Task: estimate the PET-OMat-S (machine-learned potential) result for TiTaO4 (Pmn21).
Answer: lowest optical phonon at the zone centre (negative if imaginary) 65.08 cm⁻¹

Q: What does MACE-MPA-0 (machine-learned potential) give for LiAg7O4 (R-3m)?
A: The lowest optical phonon at the zone centre (negative if imaginary) is 16.36 cm⁻¹.

Task: estimate the rigid-ion Morse (force field) result for rutile GeO2 (P42/mnm) (-0.75% uniaxial strain along [110]).
Answer: lowest optical phonon at the zone centre (negative if imaginary) 217.4 cm⁻¹

Task: estimate the DFT (r2SCAN) result for a sheet of MoS2 (+2.4% biaxial strain in its plane).
Answer: lowest optical phonon at the zone centre (negative if imaginary) 274.8 cm⁻¹

Q: What does SevenNet-l3i5 (machine-learned potential) give for RuCoNiSi6 (P3m1)?
A: The lowest optical phonon at the zone centre (negative if imaginary) is 79.91 cm⁻¹.

Task: estimate the DFT (PBE) result for BaAg2ZrTe4 (Cmm2) (under uniaxial strain of +1% in the [100] direction).
Answer: lowest optical phonon at the zone centre (negative if imaginary) 24.52 cm⁻¹

Q: What does DFT (PBEsol) give for NaLuS2 (R-3m) (+4.5% uniaxial deformation along [1-100], cell otherwise fixed)?
A: The lowest optical phonon at the zone centre (negative if imaginary) is 103.6 cm⁻¹.

Task: estimate the WC result for TiSi (Cmmm).
Answer: lowest optical phonon at the zone centre (negative if imaginary) 134.6 cm⁻¹

Q: What does PET-OMAD-S (machine-learned potential) give for Mg3B5C (Amm2)?
A: The lowest optical phonon at the zone centre (negative if imaginary) is 214.2 cm⁻¹.

Task: estimate the DFT (PBEsol) result for CsHgSe (Cmcm).
Answer: lowest optical phonon at the zone centre (negative if imaginary) -107.3 cm⁻¹

Q: What does DFT (PBEsol) give for InSe (I4/mcm)?
A: The lowest optical phonon at the zone centre (negative if imaginary) is -43.23 cm⁻¹.

Q: What does DFT (PBEsol) give for TiN (under uniaxial strain of +1.5% in the [001] direction)?
A: The lowest optical phonon at the zone centre (negative if imaginary) is 489.1 cm⁻¹.